DFT results

compound & space group & case & theory & remark & result \\
\hline
diffusion of the interstitial N along the Σ5 (310)[001] symmetric tilt grain boundary in CsCl-type RhAl & - & - & RPBE & not checked against measurements & migration barrier along [001] 0.45 eV; migration barrier along [1$\bar{3}$0] 2.20 eV; lowest-direction migration energy relative to bulk 0.30 eV; migration barrier in the easiest direction minus the bulk's, plus the segregation energy -2.14 eV \\
Mo$_{3}$Al & No. 223 & W diffusion via vacancies, on the Mo sublattice, in a pair with one Mo vacancy & RPBE on r2SCAN geometries & not checked against measurements; activation energies built on it missed their lab check & migration energy along [100] 3.27 eV; upper-bound activation energy for migration in three dimensions 3.33 eV; highest saddle-point energy for solute jumps, relative to the most stable solute–vacancy pair 3.29 eV \\
IrO$_{2}$ & No. 136 & Ta diffusion via vacancies, on the Ir sublattice, in a pair with one Ir vacancy & PBEsol on r2SCAN geometries & not checked against measurements; a lower path may be missing; activation energies built on it missed their lab check & migration energy along [001] 5.45 eV; upper-bound activation energy for migration in three dimensions 5.52 eV; highest saddle-point energy for solute jumps, relative to the most stable solute–vacancy pair 3.41 eV \\
RuSi & No. 221 & $\mathrm{Cd_{i}}$ migration & RPBE on r2SCAN geometries & not checked against measurements; sensitive to the numerical settings & migration barrier in all three dimensions 2.74 eV; highest saddle-point energy along the Cd diffusion path relative to bulk Cd 10.34 eV \\
AuAl$_{2}$ & No. 225 & Os diffusion via vacancies, on the Al sublattice, in a pair with one Al vacancy & RPBE on r2SCAN geometries & not checked against measurements; activation energies built on it missed their lab check & migration barrier in all three dimensions 2.46 eV; highest saddle-point energy for solute jumps, relative to the most stable solute–vacancy pair 2.46 eV \\
VN & No. 187 & Cd diffusion via vacancies, substituting for V, as a complex with a vacant V site & r2SCAN & not checked against measurements; a structure wasn't relaxed in its final electronic state; activation energies built on it missed their lab check & activation energy for migration within the (001) plane 2.54 eV; upper-bound activation energy for migration in three dimensions 2.96 eV; highest saddle-point energy for solute jumps, relative to the most stable solute–vacancy pair 1.24 eV \\
diffusion of the interstitial H along the Σ5 (210)[001] symmetric tilt grain boundary in diamond-cubic Si & - & charge 0 & r2SCAN & not checked against measurements & migration barrier along [001] 0.38 eV \\
NbB2 & P6/mmm & Mg migration by the interstitial mechanism & PBEsol on r2SCAN geometries & not checked against measurements & activation energy for migration within the (001) plane 2.54 eV; migration barrier in all three dimensions 2.75 eV; highest saddle-point energy along the Mg diffusion path relative to bulk Mg 12.37 eV; energy of the true interstitial relative to the lowest-energy configuration, in which it occupies a host site 2.60 eV; migration barrier for purely interstitial diffusion, without occupying a host lattice site -0.03 eV \\
RuTi & No. 221 & Sn diffusion via vacancies, on the Ru sublattice, in a pair with one Ru vacancy & r2SCAN & not checked against measurements; a structure wasn't relaxed in its final electronic state; an upper bound; activation energies built on it missed their lab check & migration barrier in all three dimensions 4.29 eV; highest saddle-point energy for solute jumps, relative to the most stable solute–vacancy pair 1.48 eV \\
CoSi$_{2}$ & No. 225 & Fe diffusion via vacancies, on the Co sublattice, in a pair with one Co vacancy & optB86b-vdW on r2SCAN geometries & not checked against measurements; an upper bound; a lower path may be missing; activation energies built on it missed their lab check & migration barrier in all three dimensions 2.27 eV; highest saddle-point energy for solute jumps, relative to the most stable solute–vacancy pair 2.06 eV \\
ZrC & Fm-3m & Mn migration by the vacancy mechanism, on Zr's site, paired with a vacancy of Zr & RPBE on r2SCAN geometries & not checked against measurements; a lower path may be missing; activation energies built on it missed their lab check & migration barrier in all three dimensions 4.55 eV; highest saddle-point energy for solute jumps, relative to the most stable solute–vacancy pair 4.34 eV \\
TiTaN$_{2}$ & No. 141 & $\mathrm{Zn_{i}}$ migration, alloy with an ordered atomic arrangement & r2SCAN & not checked against measurements & migration energy along [100] 0.84 eV; migration barrier in all three dimensions 0.92 eV; highest saddle-point energy along the Zn diffusion path relative to bulk Zn 9.47 eV \\